| Compound | Symmetry | System | Method | Remark | ΔE_f [eV] |
|---|---|---|---|---|---|
| tetragonal NiSiP2 | P-4m2 | neutral Si-on-P antisite defect (Si_P), 32-atom supercell, referenced to the pure elements | SevenNet-0 (machine-learned potential) | - | 0.59 |
| Ga2PAs | P1 | neutral As vacancy (site 1 of 4), 32-atom cell, from the pure elements | DFT-PBEsol | - | 3.25 |
| tetragonal TiMn2Al | P4/mmm | neutral Al-site vacancy (V_Al), 32-atom supercell, referenced to the pure elements | r2SCAN+rVV10 | doubtful: it includes the strain energy of another functional's geometry | 3.52 |
| trigonal In5GaN5Sb | P3m1 | neutral N-site vacancy (V_N) (site 4 of 5), 36-atom supercell, referenced to the pure elements | DFT-HSE06 | doubtful: it includes the strain energy of another functional's geometry | 1.86 |
| tetragonal Hf2MnPd9 | P4/mmm | neutral Pd-site vacancy (V_Pd) (site 3 of 4), 24-atom supercell, referenced to the pure elements | DFT-r2SCAN | - | 2.10 |
| tetragonal RuPt2NiAl4 | I4/mmm | neutral Ru-on-Al antisite defect (Ru_Al), 32-atom supercell, referenced to the pure elements | r2SCAN+rVV10 | - | 2.42 |
| orthorhombic Ti5TaAl6 | Cmmm | neutral Ti-site vacancy (V_Ti) (next to 8 Al and 4 Ti), 36-atom supercell, referenced to the pure elements | DFT-HSE06 | doubtful: it includes the strain energy of another functional's geometry | 2.21 |
| tetragonal MgLa9Sn2 | P4/mmm | neutral La self-interstitial (La_i), 24-atom supercell, referenced to the pure elements | DFT-HSE06 | doubtful: it includes the strain energy of another functional's geometry | 1.79 |
| tetragonal HfNi6Sb | P4/mmm | neutral Sb-site vacancy (V_Sb), 32-atom supercell, referenced to the pure elements | PET-OMat-S (machine-learned potential) | - | 2.31 |
| monoclinic FeBi2F8 | C2/m | neutral Bi self-interstitial (Bi_i), 33-atom supercell, referenced to the pure elements | DFT-r2SCAN | - | 3.15 |
| Sc3Si2 | P4/mbm | neutral Si vacancy, 30-atom cell, Sc-rich | BEEF-vdW | doubtful: it includes the strain energy of another functional's geometry | 0.69 |
| monoclinic CaPd6Cu6 | C2/m | neutral Pd-site vacancy (V_Pd) (site 2 of 3), 26-atom supercell, referenced to the pure elements | MACE-MPA-0 (machine-learned potential) | - | 1.36 |
| monoclinic In4P2AsSb | Pm | neutral P-site vacancy (V_P) (site 4 of 4), 32-atom supercell, referenced to the pure elements | SevenNet-0 (machine-learned potential) | - | 1.38 |
| LaYAl2O6 | Imm2 | neutral Al vacancy, 40-atom cell, from the pure elements | vdW-DF-cx | doubtful: it includes the strain energy of another functional's geometry | 12.40 |
| Sr2Zn2Sb2O | P63/mmc | neutral Sr interstitial, 42-atom cell, from the pure elements | PET-OMat-S (machine-learned potential) | - | 0.97 |
| rhombohedral NaLa2FeO6 | R-3 | neutral H in an interstitial position (H_i), 30-atom supercell, referenced to the pure elements | DFT-HSE06 | doubtful: it includes the strain energy of another functional's geometry | -0.46 |
| rhombohedral Ti4Zr2C5 | R-3m | neutral C-site vacancy (V_C) (5-fold site), 33-atom supercell, referenced to the pure elements | DFT-PBEsol | - | 2.12 |
| La2AgCu3Al4 | P-4m2 | neutral La-on-Al antisite (site 1 of 3), 30-atom cell, from the pure elements | r2SCAN+SOC | - | 1.72 |
| cubic Ni2CuSb | Fm-3m | neutral Ni-site vacancy (V_Ni), 32-atom supercell, referenced to the pure elements | DFT-PBEsol | - | 0.08 |
| tetragonal Ti2NbCN2 | I4/mmm | neutral C-site vacancy (V_C), 30-atom supercell, referenced to the pure elements | r2SCAN+rVV10 | - | 0.74 |
| monoclinic Ge2Si9C | Cm | neutral Ge-on-Si antisite defect (Ge_Si) (site 1 of 5), 48-atom supercell, referenced to the pure elements | DFT-PBEsol | - | 0.24 |
| tetragonal BaAu2AlSn | P4/nmm | neutral Al-site vacancy (V_Al), 30-atom supercell, referenced to the pure elements | DFT-r2SCAN | - | 1.20 |
| tetragonal Rh2NiAl | P4/mmm | neutral N in an interstitial position (N_i), 32-atom supercell, referenced to the pure elements | AM05 | doubtful: it includes the strain energy of another functional's geometry | 0.68 |
| WPd6Zn | P4/mmm | neutral Pd vacancy (next to 8 Pd, 2 W and 2 Zn), 32-atom cell, from the pure elements | PET-OMAD-S (machine-learned potential) | - | 2.05 |
| orthorhombic CaPtAl | Pbcm | neutral Pt-on-Al antisite defect (Pt_Al), 24-atom supercell, referenced to the pure elements | optB88-vdW | doubtful: it includes the strain energy of another functional's geometry | 0.28 |
| monoclinic La3Pt4Ge2 | C2/m | neutral La-site vacancy (V_La) (site 1 of 2), 27-atom supercell, referenced to the pure elements | DFT-PBEsol | doubtful: the cell's symmetry or starting geometry may have kept it from a lower structure | 4.84 |
| tetragonal CaScSb | P4/nmm | neutral Sc-site vacancy (V_Sc), 24-atom supercell, referenced to the pure elements | r2SCAN+SOC | doubtful: it includes the strain energy of another functional's geometry | 1.09 |
| tetragonal CuAlSe2 | P4_2/m | neutral Al-site vacancy (V_Al), 32-atom supercell, referenced to the pure elements | DFT-PBEsol | doubtful: the cell, or its vacuum, may be too small for this result | 2.35 |
| orthorhombic Au12CuIn3 | Amm2 | neutral Au-site vacancy (V_Au) (site 5 of 7), 32-atom supercell, referenced to the pure elements | DFT-r2SCAN | - | 0.13 |
| trigonal CdTiTeO6 | P312 | neutral O-site vacancy (V_O), 27-atom supercell, referenced to the pure elements | DFT-HSE06 | doubtful: it includes the strain energy of another functional's geometry | 2.67 |
| monoclinic Y6BS5 | C2/m | neutral S self-interstitial (S_i), 36-atom supercell, referenced to the pure elements | r2SCAN+SOC | doubtful: it includes the strain energy of another functional's geometry | 0.96 |
| orthorhombic Na2CoSe2 | Ibam | neutral Se-on-Co antisite defect (Se_Co), 30-atom supercell, referenced to the pure elements | DFT-PBEsol | not the ground state; doubtful | 0.56 |